Q: What does r2SCAN meta-GGA give for the (O(As)–Si(Ga)) defect complex in zinc-blende gallium arsenide (No. 216) (ground-state configuration in each charge state)?
A: The lowest principal value of the defect elastic dipole, q = +2, Fermi energy at the valence-band maximum (expansion positive) is -7.4 eV, the elastic dipole tensor, middle principal component, q = +2, E_F at VBM, positive if the defect expands the lattice is 2.2 eV and the elastic dipole tensor, max. principal value (q = +2, E_F at VBM, > 0 for expansion) is 2.9 eV.

Task: estimate the PBEsol on rescaled r2SCAN geometries result for an extra He atom in amorphous MoN (in one cell, at the most stable site, with nearby atoms N 2.21, N 2.28, N 2.30, N 2.36, N 2.41, N 2.46, Mo 2.60, Mo 2.65, Mo 2.74, Mo 2.79, Mo 2.82, Mo 2.85, Mo 3.04 Å away, without zero-point energy) (remark: not checked against measurements; a learned potential made the glass).
Answer: insertion energy at the most favourable site per atom, with respect to He gas 1.00 eV

Task: estimate the PBE0-D3(BJ)/SMD//B3LYP-D4 with no outer waters and a literature proton hydration energy result for the acid dissociation [FeCl3(H2O)3] ⇌ [FeCl3(OH)(H2O)]⁻ + H2O + H⁺ in aqueous solution (remark: the same calculation in ωB97M-V/SMD missed its lab check; the method's mean absolute error on like measurements is 4.1 log units).
Answer: acid ionization constant (pK_a) at 25 °C 2.5

Task: estimate the HSE06 on r2SCAN geometries result for a Ga atom (neighbours O at 1.84, 1.87 and 1.88 Å; H at 1.61 Å; nearest metal Zn at 3.18 Å; 1.61 Å from the defect) at an O vacancy holding two H (charge 0; as two H on metals; the missing O was bonded to 2 In, 1 Ga and 1 Zn; nearest metals In at 2.0 Å, Ga at 2.3 Å, Zn at 2.6 Å, In at 2.6 Å and Zn at 3.5 Å) in InGaZnO4 (amorphous, low density, 4.75 g/cm³) (remark: such values missed their lab check; a learned potential made the glass; includes a lasting rearrangement of the glass).
Answer: C_Q(⁷¹Ga) 11.2 MHz and EFG asymmetry parameter η 0.69

Q: What does RPBE//rev-vdW-DF2 give for SiH3N(CH3)2 on Ni-terminated δ-Ni2Si(100) (b < a < c setting) with 3.8 N(CH3)2 nm⁻² preadsorbed (surface cell area 1.05 nm²) (remark: the same calculation in rev-vdW-DF2 missed its lab check on clean surfaces; the surface itself rearranges; the layer rearranges into a higher form than its reference, and a lower one may exist)?
A: The binding energy to the surface (negative if bound) is 0.43 eV.

Q: What does r2SCAN meta-GGA give for an O atom (neighbours In at 2.04 Å (which has 4 O), In at 2.10 Å (5 O), In at 2.10 Å (6 O); 2.86 Å from the defect) at an O vacancy holding one H (charge +1; as H on metal; the missing O was bonded to 4 In; nearest metals In at 2.0 Å, In at 2.3 Å, In at 2.4 Å, In at 2.8 Å and In at 4.0 Å) in In2O3 (amorphous) (remark: such values missed their lab check; a learned potential made the glass; the sign means little, as η is near 1)?
A: The ¹⁷O quadrupolar coupling constant C_Q is -4.60 MHz and the EFG asymmetry parameter η is 0.93.

Task: estimate the rev-vdW-DF2 result for OH adsorbed on Rh(111) precovered with 1.9 (MeCp) per nm² (1.57 nm² cell).
Answer: minimum bond length from adsorbed-species oxygen to surface rhodium 2.14 Å and intra-adsorbate O–H bond length 0.98 Å

Q: What does HSE06 ΔSCF give for an added Sn atom (bonded to 6 O at 2.01 to 2.14 Å; 3.0 Å into the amorphous InGaZnO4 from the interface) at Sn on Ga's site with added F (charge 0; 2.8 Å into the amorphous InGaZnO4 from the interface) in a stack of amorphous Al2O3 on amorphous InGaZnO4 (remark: atoms' shifts narrowly missed their lab check; one small model of the interface; includes a wider rearrangement of the stack)?
A: The Sn 3d5/2 BE vs. amorphous InGaZnO4 VBM (calibrated to one measured line) is 484.08 eV.

Task: estimate the r2SCAN+rVV10 result for a freestanding (-111)-oriented monoclinic ZrO2 (P21/c) thin film with a thickness of 5 cation layers (biaxially strained by -3%, no adsorbates) (remark: not checked against measurements).
Answer: transverse surface stress (90° to the 6.56 Å cell axis, tensile > 0) 5.55 N/m and magnitude of the shear component of the surface stress along the 6.56 Å axis 0.94 N/m

Q: What does r2SCAN on HSE06 geometries give for Be(Si) in diamond cubic silicon (No. 227) (charge -1, spin 1/2, about Cs symmetry, nucleus: Si with 4 Si at 2.36 to 2.37 Å, 3.91 Å from the atom with the most spin) (remark: probably depends on the cell's size; the isotropic part lacks core polarization)?
A: The ²⁹Si Fermi contact term is -8.35 MHz and the ²⁹Si anisotropic hyperfine parameter b (with A∥ = a + 2b) is -3.48 MHz.

Task: estimate the r2SCAN molecular dynamics result for the recoil ejection of N from the surface of initially adsorbate-free Cu(110) slab with N added at an areal density of 16.7 nm⁻² (PKA: N with 4 N–Cu bonds to the surface, depth from topmost atom: 0.05 Å, E_PKA = 6.146 eV, direction: outward normal, cell: 0.72 nm², temperature: 0 K, one trajectory).
Answer: atomic-sphere magnetic moment of the N at t = 6.02 fs 0.36 μB, atomic-sphere magnetic moment of the N at t = 12.94 fs 0.71 μB, atomic-sphere magnetic moment of the N at t = 20.2 fs 1.12 μB, atomic-sphere magnetic moment of the N at t = 32.44 fs 1.62 μB, atomic-sphere magnetic moment of the N at t = 48.85 fs 1.79 μB and atomic-sphere magnetic moment of the N at t = 71.31 fs 1.86 μB

Q: What does r2SCAN ΔSCF on HSE06 geometries give for a Hf atom (bonded to 5 O at 1.91 to 2.21 Å and 1 H at 2.35 Å; bonded to the added H; 2.9 Å into the amorphous Hf0.5Zr0.5O2 from the SiO2/Hf0.5Zr0.5O2 interface nearest the channel's lower face) at interstitial H (charge -1; 4.7 Å into the amorphous Hf0.5Zr0.5O2 from the SiO2/Hf0.5Zr0.5O2 interface nearest the channel's lower face) in a stack of Hf0.5Zr0.5O2/SiO2 on Si(001) (remark: atoms' shifts narrowly missed their lab check; one small model of the interface; a final state kept from drawing electrons into an empty level; the frozen core made Hf's shifts 21% too large in test molecules)?
A: The Hf 4f binding energy shift relative to the average inside the defect-free amorphous Hf0.5Zr0.5O2 is -0.10 eV.

Q: What does r2SCAN+rVV10 give for the etch step (*Ge)3GeBr + HF(g) → (*Ge)2GeBrF + *GeH (HF breaking the Ge-Ge back bond) on Ge(111), with one H on each top Ge atom (1.25 nm² cell)?
A: The ΔZPE of activation from the adsorbed state is -0.14 eV, the ZPE(TS) − ZPE(separated reactants) is -0.08 eV, the zero-point energy contribution to the adsorption energy prior to reaction is 0.05 eV and the reaction ZPE change, ΔZPE_rxn (product minus separated reactants) is 0.00 eV.

Q: What does r2SCAN meta-GGA give for interstitial Al in HfSiO4 (I41/amd) (in the lowest form on its migration path) (remark: a rival form or path lies close; not checked against measurements)?
A: The trace of the relaxation volume tensor for q = +1, E_F at the VBM is 12.3 Å³ and the relaxation volume of the defect with charge +1, electron chemical potential at the CBM is 16.3 Å³.

Q: What does r2SCAN+rVV10 give for the reaction TiCl4 → TiCl3* + Cl* (dissociative adsorption) on bare Ti(0001) (1.19 nm² cell) (remark: this method missed its lab check on barriers; other bonds change too; r2SCAN+rVV10's magnetism here may be an artefact)?
A: The TS energy vs. separated reactants is -5.24 eV and the reverse activation barrier E_a(rev) is 0.35 eV.

Task: estimate the ωB97M-V/SMD//B3LYP-D4 with no outer waters and a literature proton hydration energy result for the aqueous half-reaction [TiF3(H2O)3]⁺ + e⁻ ⇌ [TiF3(H2O)3] (remark: this method missed its lab check; the method's mean absolute error on like measurements is 0.49 V).
Answer: E⁰ vs. standard hydrogen electrode 0.37 V

Task: estimate the TASK result for V_O with added N near the a-SiO2/a-InGaZnO4 interface (model 2) (1.2 Å from interface 1 on the amorphous InGaZnO4 side) (remark: one site in one model; shallow levels aren't counted; the defect moves or rebonds away from this site; includes a wider rearrangement of the stack; a more oxidized form may be more stable; its depth differs with its charge).
Answer: q(E_F = E_VBM), a-InGaZnO4 5 e

Q: What does r2SCAN meta-GGA give for C bound to the N vacancy in N6Ta5 (No. 193) (C coordination: 5 Ta + 1 N) (remark: the real crystal is probably full of vacancies, unlike this ideal one; rough, from a coarse k-mesh)?
A: The defect relaxation volume is 1.1 Å³.

Q: What does HSE06 on r2SCAN geometries give for an O atom (bonded to 3 Ga; 3.40 Å from the defect) at interstitial H (charge +1; as a hydroxyl; nearest metals Ga at 2.4 Å, Ga at 2.5 Å, Zn at 2.8 Å, Zn at 2.8 Å and Ga at 3.0 Å) in non-crystalline Ga-Zn oxide of metal composition Ga:Zn = 1:1 (remark: such values missed their lab check; a learned potential made the glass)?
A: The ¹⁷O quadrupolar coupling constant C_Q is 5.18 MHz.

Q: What does RPBE give for AlLuSi (No. 63) (remark: not checked against measurements)?
A: The combined area of the spin-up and spin-down Fermi surfaces is 16.3 Å⁻², the v_F (Fermi-surface average) is 7.27 ×10⁵ m/s and the density of states at the Fermi level is 0.291 states/(eV atom).

Task: estimate the HSE06 on r2SCAN geometries result for an H atom (of a hydroxyl; nearest O at 0.972 and 2.04 Å; its O has In at 2.09 Å (which has 5 O), In at 2.28 Å (6 O), In at 2.41 Å (6 O)) at interstitial H (charge +1; as a hydroxyl; nearest metals In at 2.5 Å, In at 2.5 Å, In at 2.8 Å, In at 3.0 Å and In at 3.3 Å) in amorphous multicomponent oxide with In, Ga and Zn cations in a mole ratio of 4:1:1 (remark: such values missed their lab check, which had only other elements; a learned potential made the glass).
Answer: ²H quadrupole coupling constant C_Q 0.283 MHz and EFG asymmetry parameter η 0.04

Task: estimate the LAK ΔSCF on r2SCAN geometries result for an In atom (with a share of the trapped electrons; neighbours O at 2.12 and 2.40 Å; nearest metal Zn at 3.06 Å; 2.96 Å from the defect) at interstitial H (charge -1; as a hydroxyl; nearest metals Ga at 2.4 Å, Zn at 2.6 Å, In at 3.0 Å, Ga at 3.1 Å and Ga at 3.5 Å) in amorphous multicomponent oxide with In, Ga and Zn cations in a mole ratio of 1:2:1 (remark: not checked against measurements; a learned potential made the glass; it may ionize in a larger cell; metals trap two of the electrons, and in HSE06 such forms are almost never as stable as charge +1; without the cell's charged background, about 0.2 eV higher per unit of positive charge).
Answer: indium 3d core-level binding energy minus its mean value in the film without defects -0.66 eV

Q: What does PBE0-D3(BJ)/SMD//B3LYP-D4 with no outer waters and a literature proton hydration energy give for the aqueous equilibrium [Mn(C2HO4)(H2O)4]⁺ ⇌ [Mn(C2O4)(H2O)4] + H⁺ (ligand, in any protonation state: oxalate) (remark: the same calculation in ωB97M-V/SMD missed its lab check; the method's mean absolute error on like measurements is 4.1 log units)?
A: The acid ionization constant (pK_a) at 25 °C is 1.2.

Task: estimate the r2SCAN meta-GGA result for Mg at the Σ11 (113)[1-10] symmetric tilt grain boundary in fcc Al (substituting for Al, 7.56 solute atoms per nm²).
Answer: minimum Mg–Mg separation 2.82 Å, nearest-neighbour Mg–Al spacing (minimum) 2.90 Å and normal expansion relative to the clean grain boundary 0.29 Å

Q: What does DFT-LDA give for polar orthorhombic (Pca21) Hf0.5Zr0.5O2 with Ge on 6.25% of the cation sites and Ce on 6.25% of the cation sites (stress-free, one quasi-random Hf14Zr14Ge2Ce2O64 cell) (remark: not checked against measurements)?
A: The mean optical dielectric constant is 5.46.

Q: What does HSE06 hybrid DFT give for Cr(La) in hexagonal lanthanum oxide (total magnetic moment 4 μB for q = -1 and 5 μB for q = -2, metastable configuration at q = -1) (remark: one charge is never the lowest (negative U); the spin is unsure; such values missed their lab check)?
A: The energy released on relaxing charge state -1 from the equilibrium geometry of charge state -2 to its own is 1.47 eV, the dimensionless Huang–Rhys coupling constant S for the defect relaxing in charge state -1 from its charge -2 geometry is 39, the energy of the effective phonon mode at charge -1, 1D configuration coordinate for the -1/-2 transition is 34 meV, the energy released on relaxing charge state -2 from the equilibrium geometry of charge state -1 to its own is 1.07 eV, the dimensionless Huang–Rhys coupling constant S for the defect relaxing in charge state -2 from its charge -1 geometry is 39 and the energy of the effective phonon mode at charge -2, 1D configuration coordinate for the -1/-2 transition is 22 meV.

Q: What does HSE06 ΔSCF on r2SCAN+rVV10 geometries give for a C atom (bonded to H and 2 N; C-N 1.33 to 1.34 Å) of intact adsorbed 1,2,4-triazole on hydroxylated anatase TiO2(001) at a terminal OH coverage of 4.7 nm⁻² (θ = 0.78 nm⁻²) (remark: the real surface's full reconstruction is left out)?
A: The BE(C 1s) relative to E_vac of the surface prior to adsorption (single-line experimental calibration) is 292.08 eV.

Task: estimate the HISS result for vanadium (V, which isn't a vacancy) on Si's site in Si2N2O (Cmc21) (net spin 2 μB at charge -1 and 3 μB at charge -2) (remark: such barriers missed their lab check, and real ones can be far lower).
Answer: classical barrier to electron trapping by the defect in charge state -1, from configuration-coordinate curves 0.03 eV and E_b (Marcus), electron capture, q = -1 0.03 eV

Task: estimate the HSE06 hybrid DFT result for an O atom (bonded to 3 Zr at 2.02 to 2.09 Å; 2.3 Å from the defect's centre; 5.2 Å into the amorphous Hf0.5Zr0.5O2 from the interface) at an O vacancy (charge 0; 5.6 Å into the amorphous Hf0.5Zr0.5O2 from the interface) in a stack of a-Hf0.5Zr0.5O2/a-SiO2 stack (remark: one small model of the interface; includes a wider rearrangement of the stack).
Answer: q_IAO(O) in the ground state -0.74 e

Task: estimate the RPBE ΔSCF on r2SCAN+rVV10 geometries result for a C atom (bonded to 3 F and C; C-F 1.34 Å, C-C 1.53 Å) of intact adsorbed hexafluoroacetylacetone (enol) on bare Pt(111) surface (θ = 0.94 nm⁻²) (remark: not checked against measurements).
Answer: core-level C 1s binding-energy shift (relative to C bonded to 3 F and C in gaseous Hhfac, 1.34, 1.34, 1.34 and 1.52 Å from its heavy neighbours, after adding the adsorbate-free surface's work function) -2.01 eV

Q: What does PBEsol on r2SCAN geometries give for Y(Mo) in molybdenum disilicide (MoSi2) (No. 139) (element-rich limits at μ_i = μ_i(pure element) or where a vacancy formation energy reaches zero, other compounds neglected) (remark: not checked against measurements; may not be converged with the cell's size)?
A: The Y impurity formation energy in the Mo-rich limit, referenced to bulk Y is 3.37 eV and the Y impurity formation energy in the Si-rich limit, referenced to bulk Y is 1.57 eV.

Q: What does DD-r2SCAN give for Hg(Sn) in rutile tin dioxide (No. 136) (overall spin moment 1 μB when the defect charge is -1, 0 μB when it is -2)?
A: The generalized coordinate change ΔQ, charge states -1/-2 is 1.67 amu^½ Å and the max. atomic displacement, -1/-2 is 0.13 Å.